Mo4GaSe8 (space group F-43m) (+0.8% biaxial strain in the (001) plane) was studied in LDA (remark: doubtful: the smearing may have much effect on the result), where its largest spin moment on one atom equals 0.001 μB.
Within PBE, RhCuAl4 (space group I422, no. 97) is found to have a formation energy of -0.43 eV per atom.
ordered GaSb0.75P0.25 (space group P-43m, no. 215) (fixed In4Sb3P cell) was studied in r2SCAN (remark: without LO-TO splitting), where its highest zone-center phonon frequency equals 223 cm⁻¹.
CsYAg8 (space group C2/m) was studied in PET-OMat-S (machine-learned potential), where its shear modulus (Hill average) equals 9.84 GPa and its Young's modulus (Hill average) equals 23.59 GPa.
Within SevenNet-0 (machine-learned potential), La3FeAl2O9 (space group P4/mmm) (+1% biaxial strain in the (110) plane) is found to have an energy relative to the unstrained cell of 2.426 meV/atom and a mean in-plane stress, positive in tension of 3.357 GPa.
Within PBE, a freestanding sheet of ordered ScCI0.5Br0.5 is found to have a theoretical band gap of 0.00 eV.
Within PBEsol, hexagonal close-packed Mo is found to have a density of states within about 0.2 eV of the Fermi level of 1.283 states/eV per atom, a mean Fermi velocity of 5.257 10⁵ m/s and an energy relative to the bcc structure of 448.9 meV/atom.
Sb (space group R-3m, no. 166) (initial space group P21/m) was studied in r2SCAN+SOC (remark: doubtful), where its density of states within about 0.4 eV of the Fermi level equals 0.407 states/eV per atom.